{"formula": "IrF on Ir(111) with 7.8 preadsorbed O atoms per nm²", "case": "supercell area of 1.03 nm²", "xc": "rev-vdW-DF2", "shortest bond from adsorbate Ir to surface Ir [Å]": 2.52, "Ir-F bond length within the adsorbate [Å]": 1.88}
{"formula": "polar o-phase (Pca21) HfO2 (001) film with 6 layers of metal ions and vacuum on both sides", "case": "polar axis c, in-plane lattice relaxed, with areas as cut, with 1 × (OH⁻ added on the positive face and H⁺ added on the negative face) per 26 Å² cell", "xc": "HSE06 on r2SCAN+rVV10 geometries", "remark": "not checked against measurements; sensitive to the arrangement of H; the k-mesh can miss a band edge", "electron affinity (from the bulk band edge, polarization's positive face) [eV]": 1.45, "electron affinity (from the bulk band edge, polarization's negative face) [eV]": 1.25}
{"formula": "(101) surface of α-cristobalite SiO2 with a single-silanol density of 4.9 nm⁻²", "case": "Sn atom (in C6H20HfN3O3Sn; bonded to O and 3 N) of the adsorbed product of the step Hf-O-H* + Sn(NMe2)4 → Hf-O-Sn(NMe2)3* + HNMe2 (earlier: HfCl4 binds at O-H and loses Cl as HCl, then H2O replaces the grafted group's Cl with OH, releasing HCl (three times)), surface coverage 0.61 nm⁻²", "xc": "HSE06 ΔSCF on r2SCAN+rVV10 geometries", "remark": "not checked against measurements; the product may have lower forms", "core-level Sn 3d5/2 binding-energy shift (relative to Sn bonded to 4 N in gaseous Sn(NMe2)4) [eV]": 0.94}
{"formula": "gaseous RhF(CO)3", "case": "name: tricarbonylfluororhodium", "xc": "ωB97M-V//ωB97X-D3(BJ)", "remark": "not checked against measurements", "vertical ionization energy [eV]": 9.20, "adiabatic ionization energy [eV]": 8.91, "vertical electron affinity [eV]": 0.84, "adiabatic electron affinity [eV]": 1.18, "anion vertical detachment energy [eV]": 1.95}